Simulation summary

We ran r²SCAN on YZrIr₂Al (I4̄m2, #119) (+2.4% uniaxial strain along [001]) (remark: without LO-TO splitting) and found that its maximum zone-center phonon frequency (no LO-TO splitting) is 343 1/cm.